DFT results

compound; space group; system; theory; remark; result
amorphous In-Ga-Zn oxide (In:Ga:Zn = 2:1:3); -; "O atom (bonded to 3 In and 1 Zn; 2.90 Å from the defect) at interstitial H (charge -1; as a hydroxyl; nearest metals Zn at 2.4 Å, Ga at 2.4 Å, In at 2.6 Å, In at 2.8 Å and Zn at 3.0 Å)"; LAK on r²SCAN geometries; "such values missed their lab check; a learned potential made the glass; metals trap two of the electrons, and in HSE06 such forms are almost never as stable as charge +1"; ¹⁷O C_Q 2.55 MHz
clean (1̄11) face of ZrO₂ in the monoclinic phase; -; etch step SF4(g) → F (on 1 Zr) + SF3 (on 1 O and 2 Zr) (SF4 breaking its S-F bond), 1.33 nm² cell; r²SCAN+rVV10; not checked against measurements; "energy of adsorption before reaction (negative = favourable) -0.94 eV; product energy minus the sum of the isolated reactant energies -3.06 eV"
reaction of SiH₂(OCH₃)₂ with H₂ to form SiH₃OCH₃ and CH₃OH in the gas phase; -; -; ωB97M-V//ωB97X-D3(BJ); this method missed its lab check on activation energies; activation enthalpy ΔH‡ at 298 K for the singlet pathway from isolated reactants 212.6 kJ/mol
V2N; P-31m; Ag migration by the vacancy mechanism, on V's site, paired with a vacancy of V, rich limits set by the pure elements or spontaneous vacancies, ignoring other compounds; PBEsol on r²SCAN geometries; "the same calculation in r2SCAN missed its lab check; diffusion in real samples may be far faster"; "activation energy of diffusion with equilibrium vacancies, V-rich 5.30 eV; activation energy of diffusion with equilibrium vacancies, N-rich 3.61 eV"
rock-salt MgO; -; Sc_Mg–Hᵢ, charge 0, atom: Mg with 1 H at 1.82 Å and 6 O at 2.08 to 2.28 Å, 1.8 Å from the defect; r²SCAN ΔSCF; "such values missed their lab check, which had only other elements; the frozen core may make Mg's shifts 10 to 20% too large"; "Mg 2p XPS chemical shift relative to the defect-free host 0.20 eV; Mg 2p initial-state CLS vs. defect-free bulk 0.29 eV; final-state contribution to the Mg 2p core-level shift relative to the perfect crystal -0.09 eV"
wurtzite ZnO; P6₃mc; Na_Zn–Na_Zn, charge -1, spin 1/2, about Cs symmetry; PBEsol on HSE06 geometries; another electronic state than HSE06's; "total sodium spin population 0.01 electrons; total oxygen spin population 0.85 electrons; total zinc spin population 0.14 electrons"
RuTi; Pm3̄m; vacancy-mediated Si diffusion, on Ti's site, paired with a vacancy of Ti, rich limits set by the pure elements or spontaneous vacancies, ignoring other compounds; RPBE on r²SCAN geometries; "the same calculation in r2SCAN missed its lab check; an upper bound; diffusion in real samples may be far faster"; "activation energy of diffusion with equilibrium vacancies, Ru-rich 4.43 eV; activation energy of diffusion with equilibrium vacancies, Ti-rich 5.91 eV"
amorphous In-Ga mixed oxide with a molar In-to-Ga ratio of 2:1; -; "In atom (bonded to 6 O; 3.50 Å from the defect) at an O vacancy (charge +2; the missing O was bonded to 4 In; nearest metals In at 2.2 Å, In at 2.4 Å, In at 2.6 Å, In at 2.7 Å and In at 3.5 Å)"; LAK on r²SCAN geometries; "such values missed their lab check, which had only other elements; a learned potential made the glass; the sign means little, as η is near 1"; nuclear quadrupole interaction constant C_Q(¹¹⁵In) 116 MHz
alpha-GaN; -; Mn_Ga–V_N, charge +1, spin 2, about Cs symmetry, nucleus: N with 1 Mn at 1.93 Å and 3 Ga at 1.98 Å, 1.93 Å from the atom with the most spin; DFT-HSE06; -; "¹⁴N principal hyperfine coupling constant (smallest in magnitude) -1.50 MHz; principal component of A(¹⁴N) with the second-largest magnitude -1.62 MHz; principal ¹⁴N hyperfine coupling constant of largest magnitude -6.96 MHz; core spin-polarisation contribution to the ¹⁴N Fermi contact term 1.41 MHz"
amorphous Ga-Zn oxide (Ga:Zn = 2:1); -; "Ga atom (neighbours O at 1.80, 1.86, 1.86 and 1.98 Å; nearest metal Ga at 2.99 Å; 2.76 Å from the defect) at an O vacancy (charge +2; the missing O was bonded to 2 Ga and 1 Zn; nearest metals Zn at 1.9 Å, Ga at 2.5 Å, Ga at 2.8 Å, Ga at 2.8 Å and Ga at 3.2 Å)"; LAK on r²SCAN geometries; "such values missed their lab check; a learned potential made the glass"; "C_Q (e²qQ/h) of ⁷¹Ga 22.2 MHz; electric-field-gradient (EFG) asymmetry η 0.76"
C; Fd3̄m; substitutional N on the C site at the (111) intrinsic stacking fault, charge +1, relative to its site in the bulk; r²SCAN (VASP); not checked against measurements; "segregation energy in a hexagonally stacked layer 0.3 Å from the fault centre 0.020 eV; segregation energy in a hexagonally stacked layer 1.8 Å from the fault centre 0.013 eV; segregation energy in a cubic-stacked layer 2.3 Å from the fault centre 0.012 eV; segregation energy in a cubic-stacked layer 3.9 Å from the fault centre 0.009 eV; segregation energy in a cubic-stacked layer 10.1 Å from the fault centre 0.000 eV"
amorphous In-Ga-Zn oxide (In:Ga:Zn = 1:3:6); -; "O atom (bonded to 2 Ga and 2 Zn; 3.18 Å from the defect) at an O vacancy holding two H (charge +2; as one H on metal and a hydroxyl; the missing O was bonded to 2 Ga and 1 Zn; nearest metals Ga at 1.8 Å, Ga at 1.9 Å, Zn at 2.6 Å, Zn at 3.2 Å and Ga at 3.4 Å)"; DFT-r2SCAN; "not checked against measurements; a learned potential made the glass; without the cell's charged background, about 0.2 eV higher per unit of positive charge; with the core hole its sign may differ"; "initial-state contribution to the O 1s binding energy shift from the average over O atoms in the defect-free film 1.48 eV; initial-state O 1s core-level shift (CLS) from the same atom's binding energy in the pristine structure 0.33 eV"
step H₂O* → OH* + H* on COD-precovered Ru(0001) (1.3 COD/nm²); -; 1.59 nm² cell, cod: 1,5-cyclooctadiene; RPBE//rev-vdW-DF2; not checked against measurements; Δ_rE for separately adsorbed species -0.28 eV
Hf₀.₅Zr₀.₅O₂ (polar orthorhombic Pca2₁) doped with Ba on 6.25% of the cation sublattice and charge-balanced by vacancies on 3.12% of O sites; -; clamped to the polar phase's (001) plane at 0% biaxial strain, in its own lowest orientation, one quasi-random Hf15Zr15Ba2O62 cell; r²SCAN+rVV10; not checked against measurements; total energy difference with respect to the Pca2_1 ferroelectric film 0.0 meV per formula unit
Si on N's site with added H near the interface of Si3N4 on the polar faces of GaN; -; 3.9 Å into the GaN from interface 1, the Ga face, (0001), of GaN against Si3N4; TASK; "one site in one model; includes a wider rearrangement of the stack; its depth differs with its charge; the same calculation in HSE06 missed its lab check"; "thermodynamic charge transition level ε(+4/+3) referenced to the GaN valence band maximum 1.04 eV; thermodynamic charge transition level ε(+3/+2) referenced to the GaN valence band maximum 1.24 eV; thermodynamic charge transition level ε(+2/+1) referenced to the GaN valence band maximum 1.87 eV; thermodynamic charge transition level ε(+1/0) referenced to the GaN valence band maximum 2.06 eV"
β-Ga2O3; C2/m; S on O's site next to a vacancy of Ga, on the Ga site with 4 O neighbours at a mean 1.84 Å and the O site with 3 Ga neighbours at a mean 1.87 Å, net spin 1 μB at charge 0 and 0 μB at charge -1; HISS; "the same atoms are lower as another defect; such values missed their lab check"; "E_em^vert (e⁻ capture, initial q = 0) 0.42 eV; vertical defect-to-conduction-band transition energy, initial charge -1 3.19 eV"
gas-phase dissociative ionization e⁻ + MoO(NMe2)2 → MoO(NMe2) + NMe2⁺ (rearranged) + 2 e⁻; -; -; r²SCAN-D4//ωB97X-D3(BJ); not checked against measurements; reaction threshold energy from thermochemistry at 0 K 9.03 eV
free-standing Hf₀.₅Zr₀.₅O₂ slab (parent phase: polar orthorhombic Pca21, orientation: (101), cation layers: 4); -; polar axis c, Hf and Zr in alternate planes, 1×2 cell, with 1 × (O²⁻ added on the positive face and O²⁻ taken off on the negative face) per 74 Å² cell; r²SCAN+rVV10; "not checked against measurements; it may have no barrier to the lower form; only metastable"; "surface stress f along the 5.04 Å cell axis (f > 0 for tension) -0.58 N/m; surface stress τ transverse to the 5.04 Å unit-cell edge (τ > 0 tensile) 5.61 N/m; magnitude of the surface stress f_xy (x along the 5.04 Å cell edge) 0.97 N/m"
β-Si3N4(0001) with 6.0 NH2 and 6.0 NH per nm²; -; "band of the antisymmetric Si-C stretch of CH3 bonded to Si (mixed with the rock of CH3 bonded to Si; the lower in wavenumber of 2 such; one mode per cell) at the reacting site after the step N-H* + SiMe2(NMe2)2 → N-SiMe2(NMe2)* + HNMe2, 1.5 nm² cell"; DFT-PBEsol; "not checked against measurements; the product may have lower forms; rough, from few k-points"; IR intensity per cell summed over both in-plane directions 2.3 km/mol
decomposition of surface-bound CH₃N(CH₃)CH₂CHN(CH₃)CH₃ to surface-bound CH₃N(CH₃)CHCH₂ and N(CH₃)₂ on aluminum-terminated NiAl(100); -; -; harmonic transition-state theory on rev-vdW-DF2; this method missed its lab check on barriers; "log10(k_1/s⁻¹), forward step, T = 200 °C 6.4; log10(k_1/s⁻¹), forward step, T = 300 °C 7.7; log10(k_1/s⁻¹), forward step, T = 400 °C 8.7; log₁₀(k_−1/s⁻¹), reverse step, per site with θ = 1 for each reacting adsorbate, T = 300 °C -7.1"
amorphous In-Ga oxide (In:Ga = 1:1); -; "Ga atom (bonded to 5 O; 2.65 Å from the defect) at interstitial H (charge -1; as a hydroxyl; nearest metals Ga at 2.3 Å, Ga at 2.6 Å, In at 2.6 Å, Ga at 2.6 Å and In at 2.7 Å)"; DFT-r2SCAN; "such values missed their lab check; a learned potential made the glass; metals trap two of the electrons, and in HSE06 such forms are almost never as stable as charge +1; includes a lasting rearrangement of the glass"; "C_Q (e²qQ/h) of ⁷¹Ga 12.6 MHz; electric-field-gradient (EFG) asymmetry η 0.45"
gas-phase abstraction Cu(P(CH3)3)(acac) + Cl → Cu(CH3C(O)CHC(CH2)O)(P(CH3)3) + HCl; -; acac: acetylacetonate; ωB97M-V//ωB97X-D3(BJ); this method missed its lab check on activation energies; activation enthalpy ΔH‡ at 298 K for the doublet pathway from isolated reactants -19.1 kJ/mol
cubic CaF₂; -; Asᵢ center; DFT-r2SCAN; "the guest may have taken a host atom's site; this charge state isn't settled"; d_min(As–Ca), q = -3 2.62 Å
ordered Mg₀.₅Zn₀.₅Se; P4̄m2; Feᵢ center, an ordered alloy; r²SCAN+rVV10; -; "d_min(Fe–Se), q = +3 2.42 Å; d_min(Fe–Se), q = +2 2.48 Å; d_min(Fe–Se), q = +1 2.40 Å; d_min(Fe–Se), q = 0 2.28 Å"